With DFT-LDA, we obtain for a neutral Y interstitial in rhombohedral AlYO3 (R32) (40-atom cell) a theoretical largest eigenvalue gap in the neighborhood of the Fermi level of 2.482 eV and a theoretical occupied-unoccupied gap of 0.091 eV. Calculations on I replacing S in hexagonal ordered AlSe0.5S0.5 (P-6m2) (1 in 18) with DFT-LDA yield a theoretical largest eigenvalue gap in the neighborhood of the Fermi level of 1.024 eV and a theoretical occupied-unoccupied gap of 0.000 eV. Calculations on rhombohedral ordered In1.5Al0.5O3 (R3) with HSE06@PBE yield a theoretical largest eigenvalue gap in the neighborhood of the Fermi level of 3.110 eV and a theoretical occupied-unoccupied gap of 3.110 eV. Calculations on monoclinic ordered Hf0.5Ti0.5O2 (P2_1) with HSE yield a theoretical largest eigenvalue gap in the neighborhood of the Fermi level of 4.057 eV and a theoretical occupied-unoccupied gap of 4.057 eV. Measurements on Hf0.5Ti0.5O2 (orthorhombic, Pbcn) find an optical gap of 3.42 eV (film, annealed, indirect allowed transition, XPS Hf:Ti 0.38:0.62, optical absorption).